DFT results

OFR2 gives AlGa2Ge [P4/mmm] a formation energy per atom of 0.18 eV per atom. GGA-PBEsol predicts that Cd₂MgSTe₂ [No. 44] (remark: without LO-TO splitting) has a highest optical phonon frequency at Γ of 310 cm⁻¹. PET-OMAD-S (machine-learned potential) gives Ba3SrIn4N4 [I4mm] a volume of 22.6 Å³ per atom. r²SCAN gives ScZrAuZn [No. 99] a length of lattice vector a of 3.339 Å, a length of lattice vector c of 6.797 Å, a crystal density of 8.734 g/cm³ and an average nearest-neighbor distance ⟨dNN⟩ of 2.874 Å. r²SCAN+D3(BJ) gives ordered Cs₀.₅K₀.₅AgO₂ [No. 5] ((001)-plane biaxial strain: -3%) a volume of 21.1 Å³ per atom. HSE predicts that MgCrCl6 [R-3] has a K0 of 28 GPa. PET-OMat-S (machine-learned potential) predicts that PbSn₄SeTe₄ [No. 107] has a lowest ω_opt(Γ) (< 0 if imaginary) of -67.24 cm⁻¹. HSE predicts that La2Ni2GeSi [P-6m2] (remark: without LO-TO splitting) has a highest optical phonon frequency at Γ of 291 cm⁻¹. HSE gives NaP₃ [No. 140] a calculated band-gap energy of 0.91 eV. HISS predicts that Al5P4Sb [I-4] has a directionally averaged hole effective mass (harmonic mean) of 0.382 mₑ, a shear modulus (VRH average) of 50.26 GPa, a Young's modulus E in the Hill approximation of 126.5 GPa, an elastic modulus C11 of 144.0 GPa, an elastic modulus C12 of 53.25 GPa and an elastic modulus C13 of 63.86 GPa. r²SCAN predicts that ordered In₀.₇₅Al₀.₂₅P₀.₂₅As₀.₇₅ [No. 25] (P = 4 GPa) has a calculated smallest valence-to-conduction band gap at the same k-point of 1.069 eV. HSE gives CoNiGeSi3 [R3m] (+0.8% uniaxial strain along [0001]) a volume of 13.1 Å³ per atom. r²SCAN predicts that SrCa₂PbSe₄ [No. 10] has a formation energy per atom of -1.91 eV per atom. r²SCAN gives ZnY3N [Pm-3m] a formation energy per atom of -0.95 eV per atom. HISS gives Co₂Zn₂Ge [No. 164] (under uniaxial strain of -2.4% in the [112̄0] direction) a D(E) averaged from about 0.2 eV below to about 0.2 eV above EF of 0.344 states/eV per atom, an E_strain of 4.345 meV atom⁻¹ and a tension-positive uniaxial stress of -4.182 GPa. GGA-PBEsol gives Nb₅V [No. 65] a K0 of 181 GPa.